## Al2O3-covered GaN(0001), interstitial H (charge +1; 5.3 Å into the amorphous Al2O3 from the interface at the N face (000-1) of GaN; nearest its centre are H at 0.0 Å, O at 1.0 Å and O at 1.7 Å) in a stack
PBEsol on HSE06 geometries results
remark: atoms' shifts narrowly missed their lab check; one small model of the interface; the glass has partly ordered; includes a wider rearrangement of the stack
defect-induced Al 2p core-level binding-energy shift without final-state effects, for an individual atom 2.5 Å from the defect centre: 0.53 eV
defect-induced O 1s core-level binding-energy shift without final-state effects, for an individual atom 2.5 Å from the defect centre: 0.39 eV
defect-induced O 1s core-level binding-energy shift without final-state effects, for an individual atom 2.8 Å from the defect centre: 0.45 eV
initial-state contribution to the defect-induced O 1s binding-energy shift ΔEB of an individual atom 3.1 Å from the defect center (algebraically lower of 2 distinct shifts at that distance): -0.02 eV
defect-induced O 1s XPS binding energy shift in the initial-state approximation for the one atom of the higher-valued of 2 types located 3.1 Å from the center of the defect: 0.32 eV
defect-induced Al 2p core-level binding-energy shift without final-state effects, for an individual atom 3.2 Å from the defect centre: 0.35 eV

## Al2O3 on Al0.25Ga0.75N(0001), O vacancy (charge 0; 2.7 Å into the amorphous Al2O3 from the interface at the Ga face (0001) of Al0.25Ga0.75N; nearest its centre are Al at 1.5 Å, Al at 1.7 Å and Al at 1.9 Å) in a stack
PBEsol on HSE06 geometries results
remark: atoms' shifts narrowly missed their lab check; one small model of the interface; the glass has partly ordered; atoms move off their sites
defect-induced Al 2p core-level binding-energy shift without final-state effects, for an individual atom 1.5 Å from the defect centre: -0.13 eV
defect-induced Al 2p core-level binding-energy shift without final-state effects, for an individual atom 1.7 Å from the defect centre: -1.17 eV
defect-induced Al 2p core-level binding-energy shift without final-state effects, for an individual atom 1.9 Å from the defect centre: 0.35 eV
defect-induced O 1s core-level binding-energy shift without final-state effects, for an individual atom 1.9 Å from the defect centre: 0.87 eV
defect-induced O 1s core-level binding-energy shift without final-state effects, for an individual atom 2.2 Å from the defect centre: 0.65 eV
defect-induced O 1s core-level binding-energy shift without final-state effects, for an individual atom 2.3 Å from the defect centre: 0.44 eV

## a-Al2O3-coated a-InGaZn4O7, O vacancy with added F (charge +1; 2.1 Å into the amorphous Al2O3 from the interface; nearest its centre are F at 0.0 Å, Al at 1.8 Å and Al at 2.3 Å) in a stack
PBEsol on HSE06 geometries results
remark: atoms' shifts narrowly missed their lab check; one small model of the interface
defect-induced Al 2p core-level binding-energy shift without final-state effects, for an individual atom 1.8 Å from the defect centre: 0.55 eV
defect-induced Al 2p core-level binding-energy shift without final-state effects, for an individual atom 2.3 Å from the defect centre: 0.48 eV
defect-induced Al 2p core-level binding-energy shift without final-state effects, for an individual atom 2.4 Å from the defect centre: 0.24 eV
defect-induced O 1s core-level binding-energy shift without final-state effects, for an individual atom 2.5 Å from the defect centre: 0.33 eV
defect-induced Al 2p core-level binding-energy shift without final-state effects, for an individual atom 2.5 Å from the defect centre: 0.39 eV
defect-induced O 1s core-level binding energy shift (initial-state approximation, mean of 2 atoms at 2.6 Å from the defect centre, lower-valued of 2 groups there): 0.17 eV